Calculated properties

OH adsorbate on Rh(111) predosed with 1.3 hfac per square nanometre, 1.57 nm² cell, hfac: hexafluoroacetylacetonate / rev-vdW-DF2 / shortest O-Rh distance (adsorbate O, surface Rh) 2.09 Å / intra-adsorbate O–H bond length 0.99 Å